Calculated properties

PtP2S6 (No. 146)
functional: r²SCAN+rVV10
average on-site force constant of Pt: 286 N/m
average on-site force constant of P: 378 N/m
average on-site force constant of S: 168 N/m

Ba5V3O12F (No. 176)
functional: DFT (r2SCAN)
average on-site force constant of Ba: 99 N/m
average on-site force constant of V: 825 N/m
average on-site force constant of O: 219 N/m
average on-site force constant of F: 51 N/m

BaYMn2O5 (No. 129)
functional: r²SCAN+U
average on-site force constant of Ba: 89 N/m
average on-site force constant of Y: 157 N/m
average on-site force constant of Mn: 264 N/m
average on-site force constant of O: 136 N/m

half-Heusler TbNiSb (F-43m)
functional: DFT (r2SCAN)
average on-site force constant of Tb: 152 N/m
average on-site force constant of Ni: 86 N/m
average on-site force constant of Sb: 143 N/m

Co2MnS4 (Fd-3m)
functional: DFT (r2SCAN)
average on-site force constant of Co: 246 N/m
average on-site force constant of Mn: 135 N/m
average on-site force constant of S: 176 N/m

ZnInMoF6 (No. 149)
functional: r²SCAN+U
average on-site force constant of Zn: 169 N/m
average on-site force constant of In: 24 N/m
average on-site force constant of Mo: 427 N/m
average on-site force constant of F: 104 N/m

MgH2Se2O8 (P21/c)
functional: DFT (r2SCAN)
average on-site force constant of Mg: 150 N/m
average on-site force constant of H: 224 N/m
average on-site force constant of Se: 985 N/m
average on-site force constant of O: 321 N/m

Pb2CdO2Cl2 (No. 12)
functional: r²SCAN+rVV10
average on-site force constant of Pb: 122 N/m
average on-site force constant of Cd: 139 N/m
average on-site force constant of O: 141 N/m
average on-site force constant of Cl: 42 N/m

beta′-AgZn
functional: DFT (r2SCAN)
average on-site force constant of Ag: 72 N/m
average on-site force constant of Zn: 69 N/m

chopinite Mg3(PO4)2 (P21/c)
functional: DFT (r2SCAN)
average on-site force constant of Mg: 163 N/m
average on-site force constant of P: 1047 N/m
average on-site force constant of O: 353 N/m

monoclinic ferric arsenate
functional: r²SCAN+U
average on-site force constant of Fe: 292 N/m
average on-site force constant of As: 752 N/m
average on-site force constant of O: 276 N/m

Sb2Si3O9 (No. 176)
functional: r²SCAN+rVV10
average on-site force constant of Sb: 320 N/m
average on-site force constant of Si: 742 N/m
average on-site force constant of O: 332 N/m

vanadium(V) oxide (V2O5) (No. 12)
functional: r²SCAN+rVV10
average on-site force constant of V: 621 N/m
average on-site force constant of O: 268 N/m

calcium manganese pyrophosphate (CaMnP2O7) (No. 2)
functional: r²SCAN+U
average on-site force constant of Ca: 113 N/m
average on-site force constant of Mn: 124 N/m
average on-site force constant of P: 1026 N/m
average on-site force constant of O: 355 N/m

Ba3AlSb3 (Cmce)
functional: r²SCAN+rVV10
average on-site force constant of Ba: 52 N/m
average on-site force constant of Al: 110 N/m
average on-site force constant of Sb: 76 N/m

barium iron niobate (Ba2FeNbO6) (No. 225)
functional: r²SCAN+U
average on-site force constant of Ba: 122 N/m
average on-site force constant of Fe: 189 N/m
average on-site force constant of Nb: 419 N/m
average on-site force constant of O: 160 N/m